Computed values

Pd3Au3In2 intermetallic (space group Pmmm)
functional: MACE-MPA-0 (machine-learned potential)
min. optical phonon freq. at Γ (imag. as negative): 59.46 cm-1

WCoNi2Al4 intermetallic (space group P4/mmm)
functional: r2SCAN
DOS within ~0.2 eV of EF: 0.360 states/eV per atom
spin polarization near the Fermi level: -3.46 %
largest on-site spin moment: 1.335 Bohr magnetons

K2Ge2Br4ICl (space group Pm)
functional: r2SCAN
remark: doubtful
electron effective mass m*: 0.37 m_e

RuO2 (space group P42/mnm)
functional: HSE06
DOS within ~0.2 eV of EF: 0.182 states/eV per atom